Simulation summary

atomic H adsorbed on Si0.5Ge0.5(100), with OH on each dimer's Si and H on its Ge, on alternate sides of the row, coverage 0.82 per nm² | r²SCAN+rVV10 (remark: one random arrangement of the alloy; a bond of the surface opens) | shortest H(adsorbate)-Si(surface) bond length: 1.50 Å
Gd/Ta co-doped tetragonal HfO2 (P42/nmc) with 3.12% Gd and 3.12% Ta on the cation sites, zero external stress, random alloy modelled by one Hf30GdTaO64 SQS | DFT-PBEsol (remark: not checked against measurements; the tetragonal cell is distorted, and is tetragonal only on average; the cell is held, and may deform if free; the atoms moved further after the cell was relaxed, which leaves some stress) | mean optical dielectric constant: 5.17